Calculated properties

With HSE06-D3(BJ)//r2SCAN+rVV10, we obtain for WF6 adsorbed on methylated amorphous SiO2 as a model for SiOCH, with 2.8 Si–CH3 nm⁻² and 1.4 OH nm⁻² (slab cell with a surface area of 1.45 nm²) (remark: not checked against measurements; one patch of a glass that a learned potential made; the slab may have a lower form) a molecular adsorption energy (negative if bound) of -0.57 eV. Calculations on tricarbonyl(trimethylenemethane)ruthenium adsorbed on a full inhibitor layer of ethanol (bound by EtOH → C2H5O* + ½ H2; 6.7 per nm²), less one molecule per cell, on pristine TiN(100) (slab cell with a surface area of 1.78 nm²) with optB88-vdW//r2SCAN+rVV10 (remark: not checked against measurements) yield a molecular adsorption energy (negative if bound) of -0.75 eV.